Simulation summary

Crystal; Space group; Theory; Elastic constant (C11) [GPa]; Elastic constant (C12) [GPa]; Elastic constant (C13) [GPa]; Elastic constant (C22) [GPa]; Elastic constant (C23) [GPa]; Elastic constant (C33) [GPa]
Pd2CrO6; P-1; r2SCAN+rVV10; 321; 52.2; 72.3; 104; 93.4; 155